DFT results

| compound | system | functional | remark | result |
|---|---|---|---|---|
| α-quartz SiO2(10-10) with 7.6 vicinal silanols per nm², after replacing 7.6 OH per nm² by Cl | reaction OH(surface) + HCl(g) → Cl(surface) + H2O(g), periodic surface cell, 1.31 nm² in area | HSE06//r2SCAN+rVV10 | not checked against measurements | average reaction energy from zero to this coverage 0.48 eV; coverage-averaged reaction energy, 5.4 nm⁻² → this coverage 0.46 eV |
| amorphous HfO2 with 15.1 HCl nm⁻² adsorbed on the clean surface | reaction HCl(g) → HCl(surface, split or whole), periodic surface cell, 1.20 nm² in area | HSE06//r2SCAN+rVV10 | not checked against measurements; a rebuilt layer, which a real surface needn't reach; one patch of a glass that a learned potential made | coverage-averaged reaction energy, 10.0 nm⁻² → this coverage -0.45 eV |
| initially bare GaN(10-10), after replacing 2 N by 3 O at 2.0 places per nm² | reaction 2 N(surface) + 3 H2O(g) → 3 O(surface) + 2 NH3(g), periodic surface cell, 0.99 nm² in area | HSE06//r2SCAN+rVV10 | not checked against measurements | average reaction energy from zero to this coverage -2.91 eV; coverage-averaged reaction energy, 1.0 nm⁻² → this coverage -3.03 eV |
| initially bare Ru(10-10), after adsorbing 1.1 Br per nm² | reaction 1/2 Br2(g) → Br(surface), 0.92 nm² cell | rev-vdW-DF2//r2SCAN+rVV10 | r2SCAN+rVV10 missed its lab check; r2SCAN+rVV10's magnetism here may be an artefact | average reaction energy from zero to this coverage -2.50 eV |
| Si(111), with one H on each top Si atom, after adsorbing 1.7 HCl per nm² | reaction HCl(g) → HCl(surface, split or whole), 1.15 nm² cell | (RPA+rSE)@PBEsol//r2SCAN+rVV10 | r2SCAN+rVV10 missed its lab check on metals; a rebuilt layer, which a real surface needn't reach | average reaction energy from zero to this coverage -0.55 eV |
| hexagonal La2O3(0001), originally bare, after O-to-Cl substitution of 7.5 O per nm² at 2 Cl per replaced O | reaction O(surface) + Cl2(g) → 2 Cl(surface) + 1/2 O2(g), periodic surface cell, 1.20 nm² in area | RPBE//r2SCAN+rVV10 | not checked against measurements; a rebuilt layer, which a real surface needn't reach | average reaction energy from zero to this coverage -1.70 eV |
| initially bare α-MoO3(010), after adsorbing 5.4 HCl per nm² | reaction HCl(g) → HCl(surface, split or whole), 1.29 nm² cell | HSE06//r2SCAN+rVV10 | not checked against measurements; a rebuilt layer, which a real surface needn't reach; the slab may be too thin | average reaction energy from zero to this coverage -0.22 eV; coverage-averaged reaction energy, 3.1 nm⁻² → this coverage -0.28 eV |
| Br-exchanged Ge(100)-(2×1):H (one H per dimer atom) with 0.8 H per nm² converted to Br | reaction H(surface) + HBr(g) → Br(surface) + H2(g), periodic surface cell, 1.28 nm² in area | HSE06//r2SCAN+rVV10 | r2SCAN+rVV10 missed its lab check on metals | average reaction energy from zero to this coverage -0.70 eV |
| initially clean Au(100) after adsorption of 3.0 S atoms per nm² | reaction 1/2 S2(g) → S(surface), periodic surface cell, 1.34 nm² in area | RPBE//r2SCAN+rVV10 | r2SCAN+rVV10 missed its lab check | average reaction energy from zero to this coverage -0.85 eV; coverage-averaged reaction energy, 0.7 nm⁻² → this coverage -0.88 eV |
| initially clean Mo(211) after adsorption of 16.5 N atoms per nm² | reaction NH3(g) → N(surface) + 3/2 H2(g), periodic surface cell, 0.97 nm² in area | rev-vdW-DF2//r2SCAN+rVV10 | r2SCAN+rVV10 missed its lab check; a rebuilt layer, which a real surface needn't reach; its electronic state is in doubt; r2SCAN+rVV10's magnetism here may be an artefact | average reaction energy from zero to this coverage -0.45 eV |
| clean (001) surface of anatase TiO2 with 3.1 O nm⁻² exchanged for F at a ratio of 2 F per O | reaction O(surface) + 2 HF(g) → 2 F(surface) + H2O(g), periodic surface cell, 1.28 nm² in area | RPA@PBEsol//r2SCAN+rVV10 | not checked against measurements; the starting surface has a lower form | average reaction energy from zero to this coverage -1.95 eV |
| initially bare Pd(100), after adsorbing 3.3 Cl per nm² | reaction HCl(g) → Cl(surface) + 1/2 H2(g), 1.21 nm² cell | rev-vdW-DF2//r2SCAN+rVV10 | r2SCAN+rVV10 missed its lab check; its electronic state is in doubt; r2SCAN+rVV10's magnetism here may be an artefact | average reaction energy from zero to this coverage -1.20 eV |
| initially clean Rh(111) after adsorption of 12.1 O atoms per nm² | reaction H2O(g) → O(surface) + H2(g), periodic surface cell, 0.75 nm² in area | r2SCAN+rVV10 | this method missed its lab check; a rebuilt layer, which a real surface needn't reach; r2SCAN+rVV10's magnetism here may be an artefact | average reaction energy from zero to this coverage 0.72 eV |
| initially bare rutile SnO2(110), after replacing 2.3 O per nm² by 2 F each | reaction O(surface) + 2 HF(g) → 2 F(surface) + H2O(g), 1.29 nm² cell | HSE06//r2SCAN+rVV10 | not checked against measurements; sensitive to the slab's thickness | average reaction energy from zero to this coverage -1.87 eV; coverage-averaged reaction energy, 1.6 nm⁻² → this coverage -1.68 eV |
| hydroxylated monoclinic ZrO2(001), with 7.5 bridging OH per nm², after replacing 3.7 OH per nm² by Br | reaction OH(surface) + 1/2 Br2(g) → Br(surface) + 1/2 O2(g) + 1/2 H2(g), 1.07 nm² cell | r2SCAN+rVV10 | not checked against measurements | average reaction energy from zero to this coverage 1.93 eV |
| SrO-terminated tetragonal SrTiO3(001), initially bare, with 0.8 O per nm² each replaced by 2 Br | reaction O(surface) + Br2(g) → 2 Br(surface) + 1/2 O2(g), periodic surface cell, 1.21 nm² in area | r2SCAN+rVV10 | not checked against measurements | average reaction energy from zero to this coverage -2.48 eV |
| Br/InP(110) with 2.7 Br atoms nm⁻² adsorbed on the originally clean surface | reaction HBr(g) → Br(surface) + 1/2 H2(g), periodic surface cell, 1.47 nm² in area | r2SCAN+rVV10 | this method missed its lab check on metals; a rebuilt layer, which a real surface needn't reach | average reaction energy from zero to this coverage -1.30 eV |
| clean Si0.5Ge0.5(100)-p(2×2) with asymmetric dimers after uptake of 1.6 O/nm² | reaction H2O(g) → O(surface) + H2(g), periodic surface cell, 1.23 nm² in area | HSE06//r2SCAN+rVV10 | r2SCAN+rVV10 missed its lab check on metals; a rebuilt layer, which a real surface needn't reach; one random arrangement of the alloy | average reaction energy from zero to this coverage -1.08 eV |
| originally bare a-Al2O3 slab with 7.2 S atoms/nm² substituted on O sites | reaction O(surface) + 1/2 S2(g) → S(surface) + 1/2 O2(g), periodic surface cell, 1.11 nm² in area | RPBE//r2SCAN+rVV10 | not checked against measurements; a rebuilt layer, which a real surface needn't reach; one patch of a glass that a learned potential made | average reaction energy from zero to this coverage 2.17 eV |
| hydroxylated bixbyite Y2O3(111) surface bearing 3.1 bridging OH/nm², after 2.1 OH/nm² were substituted by Br | reaction OH(surface) + 1/2 Br2(g) → Br(surface) + 1/2 O2(g) + 1/2 H2(g), periodic surface cell, 1.94 nm² in area | rev-vdW-DF2//r2SCAN+rVV10 | not checked against measurements | average reaction energy from zero to this coverage 1.09 eV |
| 4H-SiC(0001), with one H on each top Si atom, after replacing 1.0 H per nm² by I | reaction H(surface) + 1/2 I2(g) → I(surface) + 1/2 H2(g), 0.98 nm² cell | RPBE//r2SCAN+rVV10 | r2SCAN+rVV10 missed its lab check on metals; on the hexagonally stacked one of this polytype's two terraces | average reaction energy from zero to this coverage -0.44 eV |
| initially bare β-Si3N4(10-10) surface after substitution of 3 Br for each of 3.0 N atoms per nm² | reaction N(surface) + 3/2 Br2(g) → 3 Br(surface) + 1/2 N2(g), periodic surface cell, 1.32 nm² in area | RPBE//r2SCAN+rVV10 | not checked against measurements; a rebuilt layer, which a real surface needn't reach; this coverage is unstable against its neighbours, or a lower structure was missed | average reaction energy from zero to this coverage -4.13 eV |
| diamond(111), with one H on each top C atom, after adsorbing 13.7 H per nm² | reaction 1/2 H2(g) → H(surface), periodic surface cell, 0.88 nm² in area | r2SCAN+rVV10 | this method missed its lab check on metals; a rebuilt layer, which a real surface needn't reach | average reaction energy from zero to this coverage 0.13 eV; coverage-averaged reaction energy, 9.1 nm⁻² → this coverage -0.27 eV |
| initially bare rutile GeO2(110), after adsorbing 1.9 HF per nm² | reaction HF(g) → HF(surface, split or whole), 1.07 nm² cell | rev-vdW-DF2//r2SCAN+rVV10 | not checked against measurements; sensitive to the slab's thickness | average reaction energy from zero to this coverage -1.59 eV; coverage-averaged reaction energy, 0.9 nm⁻² → this coverage -1.58 eV |